Calculated properties

Within PBE, the (100) surface of NiIrSi2 in Pmn21 (7.0 Å slab) is found to have a mean distance to the nearest neighbour of 2.308 Å, a distance between the film's outermost nuclei of 5.108 Å and a shortest distance between two atoms of 2.245 Å.

Within PBEsol, the (100) surface of Ga3Ir in P42/mnm (16.2 Å slab) is found to have a mean distance to the nearest neighbour of 2.439 Å, a distance between the film's outermost nuclei of 15.23 Å and a shortest distance between two atoms of 2.369 Å.

The (111) surface of Mn3Ge in Pm-3m (8.3 Å slab) was studied in PBEsol, where its mean distance to the nearest neighbour equals 2.480 Å, its distance between the film's outermost nuclei equals 6.539 Å and its shortest distance between two atoms equals 2.464 Å.

Within PBEsol, the (100) surface of ThCr2Si2-type Co2ScSi2 (7.5 Å slab) is found to have a mean distance to the nearest neighbour of 2.335 Å, a distance between the film's outermost nuclei of 5.883 Å and a shortest distance between two atoms of 2.201 Å.

The (11-20) surface of LiCuSn2 in P-3m1 (4.2 Å film) was studied in PBE, where its mean distance to the nearest neighbour equals 2.581 Å, its distance between the film's outermost nuclei equals 2.616 Å and its shortest distance between two atoms equals 2.523 Å.

Within PBE, the (11-20) surface of FeSb in P63/mmc (6.0 Å film) is found to have a mean distance to the nearest neighbour of 2.569 Å, a distance between the film's outermost nuclei of 4.112 Å and a shortest distance between two atoms of 2.502 Å.

A (001)-oriented film of KI (≈11 Å thick, K → Rb substitution at the outermost K sites) was studied in PBE, where its mean distance to the nearest neighbour equals 3.594 Å, its height between the outermost atoms equals 7.363 Å and its distance from a replaced site to the nearest atom of the rest of the film equals 3.594 Å.

Within PBE+D3(BJ), a freestanding sheet of Sb2S3 in R-3m (2 ML) is found to have a mean distance to the nearest neighbour of 2.704 Å, a height between the outermost atoms of 15.58 Å and a mean spacing of the layers of 9.089 Å.

The (10-11) surface of Ni4Pd in R-3m (4.5 Å slab) was studied in PBE, where its mean distance to the nearest neighbour equals 2.396 Å, its distance between the film's outermost nuclei equals 4.059 Å and its shortest distance between two atoms equals 2.333 Å.

Within PBEsol, the (11-20) surface of Sn2InPd in P-3m1 (8.9 Å slab) is found to have a mean distance to the nearest neighbour of 2.714 Å, a distance between the film's outermost nuclei of 6.880 Å and a shortest distance between two atoms of 2.700 Å.

Within PBE+D3(BJ), a freestanding sheet of GaInSe2 in P-3m1 (4 ML) is found to have a mean distance to the nearest neighbour of 2.572 Å, a height between the outermost atoms of 29.80 Å and a mean spacing of the layers of 8.187 Å.

The (100) surface of ScLaTe in P4/nmm (11.1 Å slab) was studied in PBE, where its mean distance to the nearest neighbour equals 3.124 Å, its distance between the film's outermost nuclei equals 8.982 Å and its shortest distance between two atoms equals 3.023 Å.